DFT results

Q: What does GGA-PBEsol give for SnSiGe₈C₂ (Cm) (remark: doubtful: the cell and its end members may not have kept one structure)?
A: The energy of mixing from SnGe4C and SiGe4C in the Cm structure is -58.35 meV/atom.